First-principles data

r2SCAN run on trigonal Zr2Mn2YLi3N6 [P3m1, No. 156], (11-20) facet finished: surface energy = 1.59 J/m²
r2SCAN run on orthorhombic CrMo3C3 [Pmn21, No. 31] finished: largest atomic moment = 1.83 μB, magnetisation = 0.00 T, size of the spin polarisation at Fermi level = 0.00 %
r2SCAN+rVV10 run on monoclinic Te2S6 [P21/c, No. 14] finished: bulk modulus = 10 GPa
r2SCAN run on rhombohedral ordered Cd0.8Zn0.2S [R3m, No. 160] finished: calculated band gap = 1.61 eV
r2SCAN+U+rVV10 run on monoclinic V2KI6 [C2/m, No. 12] finished: density = 4.37 g/cm³, energy above competing phases = 44 meV/atom
PBEsol+DMFT at 600 K run on Y3NiBSe7 [P63], double counting: following, bands: pbesol, kelvin: 600 finished: magnetic ions' share of the states at the poorer edge of that gap = 22 %
HSE06 run on rhombohedral AgMgAc3As4 [R3m, No. 160] finished: calculated band gap = 0.48 eV
r2SCAN+U run on CoMnF6 [C2/c] finished: shear modulus = 34 GPa, Young's modulus = 74 GPa
r2SCAN+U run on güggenite (MgCu2O3) finished: net moment = 0.00 μB per atom
r2SCAN run on tetragonal Fe2Ac3Ge6 [P-4m2, No. 115] finished: shear modulus = 36 GPa, Young's modulus = 92 GPa
r2SCAN run on LiSiBO4 [Pc] finished: density = 2.77 g/cm³, energy above competing phases = -5 meV/atom, cohesive energy = 6.17 eV/atom
r2SCAN run on monoclinic Rh2Si3Bi [P2/m, No. 10] finished: volume = 18.0 Å³ per atom
r2SCAN+U run on orthorhombic RuCoO3 [Pmn21, No. 31] (remark: the magnetic order is undecided) finished: largest atomic moment = 2.45 μB, magnetisation = 0.00 T, size of the spin polarisation at Fermi level = 0.00 %
r2SCAN+rVV10 run on monoclinic Rh2BeSiS6 [P21/c, No. 14], spin-unpolarized finished: calculated least direct gap = 0.72 eV
r2SCAN run on monoclinic AlGa3O3 [C2/m, No. 12] finished: energy of formation = -1.80 eV per atom
r2SCAN run on tetragonal LiBSe2O8 [P-4, No. 81] finished: density = 3.22 g/cm³, energy above competing phases = 50 meV/atom, cohesive energy = 4.17 eV/atom
r2SCAN run on orthorhombic Al3Zr5C2 [Pmmn, No. 59] finished: density = 5.40 g/cm³, energy above competing phases = 57 meV/atom, cohesive energy = 6.13 eV/atom, states at Fermi level = 0.39 per eV per atom
r2SCAN+U run on orthorhombic Ti3GaO6 [Pna21, No. 33] finished: volume = 11.1 Å³ per atom
HSE06 run on Fe2O3 [Cmc21] finished: calculated least direct gap = 4.29 eV, density = 3.34 g/cm³ [experimental value: Fe2O3 (R-3c): density 5.25 g/cm³ (288 to 293 K); Fe2O3 (corundum, R-3c): smallest direct gap 2.58 eV (photoelectrochemical spectral response)]
r2SCAN run on InZr2TiN5 [Cm] finished: density = 5.30 g/cm³, energy above competing phases = 82 meV/atom, cohesive energy = 6.03 eV/atom, states at Fermi level = 0.15 per eV per atom
r2SCAN+U run on SrZnNiO3 [C2/m] finished: density = 5.93 g/cm³, energy above competing phases = 60 meV/atom
r2SCAN+DMFT at 600 K with a fixed double counting run on LiNbFe2P2 [P4/nmm], double counting: fixed, bands: r2scan, kelvin: 600 finished: magnetic ions' share of the states at the poorer edge of the gap by DMFT, taken as 0 if there is no gap or a wide band sets it = 0.00 %
r2SCAN+rVV10 run on monoclinic W2InYN6 [P21/m, No. 11] finished: calculated least direct gap = 1.64 eV
r2SCAN+rVV10 run on rhombohedral Sb2Po2S [R-3m, No. 166], (0001) facet finished: surface energy = 0.19 J/m²